First-principles data

* cesium peroxide in Cmce: HSE06 theoretical largest eigenvalue gap in the neighborhood of the Fermi level 3.117 eV, theoretical ε(lowest unoccupied) − ε(highest occupied) 3.117 eV
* Nb3Al2C in P4_132: r²SCAN+D3(BJ)-ATM+SOC formation energy -0.58 eV per atom
* CuSnSb2 in I-42d: HSE06 electronic density of states near the Fermi level (within about 0.2 eV) 0.466 states/eV per atom
* BaPdZnSb2(110) in P4/nmm, thickness t = 4.8 Å: PBEsol (remark: doubtful) electronic density of states near the Fermi level (within about 0.2 eV) 0.690 states/eV per atom
* Sb2SeTe2 in P-1, Cl substitutional on Se (6-fold site), 1 of 6 replaced: r²SCAN+D4 (remark: doubtful: it includes the strain energy of another functional's geometry) substitution energy -0.19 eV
* Heusler MnCo2Ge, Ru substitutional on Ge, 1 of 8 replaced: AM05 electronic density of states near the Fermi level (within about 0.4 eV) 0.603 states/eV per atom, near-E_F spin polarization 17.75 %, total spin moment per cell 42.89 μ_B, highest spin magnetic moment among all atomic sites 2.995 μ_B
* Rh4Al in I4/m, Sn substituting for Al, 16.7% Sn: r2SCAN electronic density of states near the Fermi level (within about 0.4 eV) 0.923 states/eV per atom
* In6Al2P5Sb3 in Pm, neutral P vacancy (site 4 of 5), 32-atom supercell, elemental reference states: vdW-DF3-opt1 (remark: doubtful) formation enthalpy 1.78 eV